Calculated properties

Ca4ZrTi3Si4O20 (P-1) by r2SCAN shifted to the HSE06 gap => long-wavelength refractive index 1.90, optical permittivity ε_opt 3.61, RI at 589 nm 1.94, birefringence in the long-wavelength limit 0.138, birefringence value (Δn) at λ = 589 nm 0.157, constringence 31
TbNdTl2Se4 (No. 10) by r2SCAN+rVV10 shifted to the HSE06 gap => long-wavelength refractive index 2.74, optical permittivity ε_opt 7.48, RI at 589 nm 3.00, birefringence in the long-wavelength limit 0.063, birefringence value (Δn) at λ = 589 nm 0.081, optical absorption edge at 1 μm⁻¹ (direct transitions only) 2.69 eV
caesium manganate (No. 9) by r2SCAN+U shifted to the HSE06 gap => long-wavelength refractive index 1.85, optical permittivity ε_opt 3.44, RI at 589 nm 2.18, birefringence in the long-wavelength limit 0.027, birefringence value (Δn) at λ = 589 nm 0.309, optical absorption edge at 1 μm⁻¹ (direct transitions only) 2.11 eV
C26H32N8O6S2 (No. 2) by r2SCAN+rVV10 shifted to the HSE06 gap => long-wavelength refractive index 1.71, optical permittivity ε_opt 2.92, RI at 589 nm 1.76, birefringence in the long-wavelength limit 0.157, birefringence value (Δn) at λ = 589 nm 0.190, constringence 20
Ba2MnNbO6 (Pnma) by r2SCAN+U shifted to the HSE06 gap => long-wavelength refractive index 2.22, optical permittivity ε_opt 4.93, RI at 589 nm 2.33, birefringence in the long-wavelength limit 0.028, birefringence value (Δn) at λ = 589 nm 0.039, constringence 12
C14H28Al4B2Br14N4 (No. 2) by r2SCAN+rVV10 shifted to the HSE06 gap => long-wavelength refractive index 1.74, optical permittivity ε_opt 3.02, RI at 589 nm 1.78, birefringence in the long-wavelength limit 0.145, birefringence value (Δn) at λ = 589 nm 0.195, constringence 20
RhBi2S4Cl (No. 12) by r2SCAN+rVV10 shifted to the HSE06 gap => long-wavelength refractive index 3.30, optical permittivity ε_opt 10.9, RI at 589 nm 4.31, birefringence in the long-wavelength limit 0.658, birefringence value (Δn) at λ = 589 nm 1.671, optical absorption edge at 1 μm⁻¹ (direct transitions only) 1.66 eV
Mo4Nd2LiRbO16 (No. 15) by r2SCAN shifted to the HSE06 gap => long-wavelength refractive index 2.03, optical permittivity ε_opt 4.14, RI at 589 nm 2.08, birefringence in the long-wavelength limit 0.037, birefringence value (Δn) at λ = 589 nm 0.040, constringence 29
W2CrLiO8 (No. 15) by r2SCAN+U shifted to the HSE06 gap => long-wavelength refractive index 2.22, optical permittivity ε_opt 4.93, RI at 589 nm 2.29, birefringence in the long-wavelength limit 0.125, birefringence value (Δn) at λ = 589 nm 0.139, constringence 24
PdCoBr4 (No. 15) by r2SCAN+U+rVV10 shifted to the HSE06 gap => long-wavelength refractive index 2.21, optical permittivity ε_opt 4.87, RI at 589 nm 2.37, birefringence in the long-wavelength limit 0.368, birefringence value (Δn) at λ = 589 nm 0.480, optical absorption edge at 1 μm⁻¹ (direct transitions only) 2.54 eV
N2H8SnF6 (No. 164) by r2SCAN+rVV10 shifted to the HSE06 gap => long-wavelength refractive index 1.46, optical permittivity ε_opt 2.13, RI at 589 nm 1.47, birefringence in the long-wavelength limit 0.001, birefringence value (Δn) at λ = 589 nm 0.001, constringence 94
IrCdRbCl6 (No. 149) by r2SCAN+rVV10 shifted to the HSE06 gap => long-wavelength refractive index 1.79, optical permittivity ε_opt 3.20, RI at 589 nm 1.83, birefringence in the long-wavelength limit 0.039, birefringence value (Δn) at λ = 589 nm 0.046, constringence 30
Fe2Mn3Ge3O12 (No. 230) by r2SCAN+U shifted to the HSE06 gap => long-wavelength refractive index 1.99, optical permittivity ε_opt 3.95, RI at 589 nm 2.05, constringence 19, optical absorption edge at 1 μm⁻¹ (direct transitions only) 3.40 eV, calculated energy difference ΔE (absorption onset minus band gap) 0.15 eV [expt.: refractive index 2.044 (at 589 nm)]
TmBaCsCl6 (No. 163) by r2SCAN+rVV10 shifted to the HSE06 gap => long-wavelength refractive index 1.61, optical permittivity ε_opt 2.60, RI at 589 nm 1.63, birefringence in the long-wavelength limit 0.022, birefringence value (Δn) at λ = 589 nm 0.024, constringence 44
NdPrCl3 (No. 12) by r2SCAN+rVV10 shifted to the HSE06 gap => long-wavelength refractive index 2.82, optical permittivity ε_opt 7.96, RI at 589 nm 2.27, birefringence in the long-wavelength limit 0.234, birefringence value (Δn) at λ = 589 nm 0.756, optical absorption edge at 1 μm⁻¹ (direct transitions only) 1.09 eV
Sr5P4 (Cmce) by r2SCAN+rVV10 shifted to the HSE06 gap => long-wavelength refractive index 2.70, optical permittivity ε_opt 7.27, RI at 589 nm 3.15, birefringence in the long-wavelength limit 0.035, birefringence value (Δn) at λ = 589 nm 0.133, optical absorption edge at 1 μm⁻¹ (direct transitions only) 1.96 eV